PET-OMat-S (machine-learned potential) run on SrLaPt2P2 (strontium lanthanum platinum phosphide) (P-3m1, #164), biaxially strained by +2% in the (0001) plane, cell otherwise fixed finished: E_strained − E_unstrained = 13.64 meV/atom, mean in-plane stress σ_∥ (positive = tensile) = 4.779 GPa
PBEsol run on V3Cu intermetallic (Pm-3m, #221), fixed V3Au cell finished: density of states within about 0.2 eV of the Fermi energy = 1.754 states/eV per atom, mean Fermi speed = 2.137 10⁵ m/s